Benchmark for smithsonite (ZnCO3) (R-3c)

Density. Calculations give 4.41 g/cm³ with PBE0, 4.4 g/cm³ with DFT-HSE06, 4.455 g/cm³ with DFT-PBEsol, 4.46 g/cm³ with r2SCAN+U, 4.38 g/cm³ with rev-vdW-DF2, 4.51 g/cm³ with r2SCAN+rVV10, 4.4 g/cm³ with optB86b-vdW, 4.56 g/cm³ with HSEsol, 4.46 g/cm³ with DFT-r2SCAN and 4.244 g/cm³ with DFT-PBE. In the lab it is 4.4 g/cm³ (hexagonal, 293 K) and 4.43 g/cm³ (smithsonite, calcite type, specific gravity).

Formation energy. Calculations give -1.516 eV/atom with PBE0, -1.54 eV/atom with PET-OMATPES (a learned potential that was trained on r2SCAN), at its own relaxed structure and not DFT's, -1.873 eV/atom with DFT (LDA), -1.574 eV/atom with DFT-r2SCAN, -1.556 eV/atom with vdW-DF3-opt2, -1.608 eV/atom with MACE-MPA-0+D3(BJ) (machine-learned potential), -1.51 eV/atom with DFT-HSE06, -1.592 eV/atom with r2SCAN+D3, -1.404 eV/atom with BLYP, -1.584 eV/atom with HSEsol, -1.443 eV/atom with PBE+D3, -1.272 eV/atom with revPBE, -1.663 eV/atom with r2SCAN+U and -1.504 eV/atom with DFT-PBEsol. In the lab it is -192.9 kcal/mol, or -1.673 eV/atom (formation enthalpy, 298 K), -812.78 kJ/mol, or -1.6848 eV/atom (formation enthalpy, 298.15 K) and -194.2 kcal/mol, or -1.684 eV/atom (formation enthalpy, 298 K).